At the optB88-vdW level, CdLa3O in Pm-3m (ε_[110] = +1%, uniaxial) shows a computed bandgap of 0.00 eV.
According to GGA-PBEsol, MgAg2SiSe4 in I-42m (ε_[001] = -1.5%, uniaxial) has a computed bandgap of 0.71 eV.